{"compound": "Er dopant on the interfacial Ni site of the NiSi(010)/Si(001) contact", "system": "areal density 1.69 × 10¹⁴ cm⁻²", "method": "DFT-r2SCAN", "remark": "another sort of site lies lower; a lone dopant may differ; an idealized interface; this method failed its lab check", "Schottky barrier height for electrons, φ_Bn [eV]": 0.34, "φ_B,p [eV]": 0.44}